Computed values

Calculations on hexagonal PrVGe3 (P63/mmc) with DFT (r2SCAN) yield a 400–700 nm absorption cross section per volume of a sphere in water in the small-particle limit of 8.0 μm²/μm³ and a 700–1350 nm absorption cross section per volume of a sphere in water in the small-particle limit of 2.4 μm²/μm³.
Calculations on rhombohedral Y2CBi (R-3m) with DFT (r2SCAN) yield a 400–700 nm absorption cross section per volume of a sphere in water in the small-particle limit of 23 μm²/μm³ and a 700–1350 nm absorption cross section per volume of a sphere in water in the small-particle limit of 5.5 μm²/μm³.